* amorphous InGaZnO_x (In/Ga/Zn molar ratio 1/2/1), O atom (bonded to 2 Ga and 1 Zn at 1.82 to 1.97 Å), defect-free, melt-quenched sample 3: r2SCAN with semicore states (remark: such values missed their lab check; a learned potential made the glass) ¹⁷O quadrupole coupling constant (C_Q) 5.34 MHz
* amorphous HfO2 with 6.7 OH/nm², reaction PH3 → PH2* + H* (with the H going to the surface's O), 1.19 nm² surface unit cell, gas-phase pressure of 10 Pa: transition-state theory on HSE06-D3(BJ)//r2SCAN+rVV10 (remark: r2SCAN+rVV10 missed its lab check on sticking probabilities; one patch of a glass that a learned potential made; other bonds change too) Arrhenius activation energy of the surface reaction starting from the adsorbed state at 250 °C 0.78 eV, log10 k_fwd (k_fwd in s⁻¹, adsorbed reactant) at 250 °C 4.0, log10 of the reverse rate constant in s⁻¹ at 250 °C 10.5, log10(r_fwd / s⁻¹) per site at 250 °C, reverse reaction neglected -0.7
* amorphous In-Zn oxide (In:Zn = 5:1), In atom (bonded to 5 O; 2.82 Å from the defect) at interstitial H (charge +1; as a hydroxyl; nearest metals In at 2.6 Å, In at 2.7 Å, In at 2.7 Å, In at 2.8 Å and In at 3.0 Å): r2SCAN (remark: not checked against measurements; a learned potential made the glass; without the cell's charged background, about 0.2 eV higher per unit of positive charge; with the core hole its sign may differ) initial-state In 1s core-level shift (CLS) from the mean In binding energy in the defect-free film 0.48 eV, initial-state ΔBE(In 1s) vs. the same atom without the defect 0.23 eV
* gaseous Zn(iPr)2, name: diisopropylzinc: binary-encounter-Bethe (BEB) theory on Hartree-Fock orbitals with an ωB97M-V threshold (remark: not checked against measurements) electron-impact total ionization cross section (TICS) at 10 eV 0.383 Å², electron-impact total ionization cross section (TICS) at 12 eV 0.962 Å², electron-impact total ionization cross section (TICS) at 15 eV 2.67 Å², electron-impact total ionization cross section (TICS) at 20 eV 6.92 Å², electron-impact total ionization cross section (TICS) at 30 eV 13.1 Å², electron-impact total ionization cross section (TICS) at 50 eV 18.2 Å²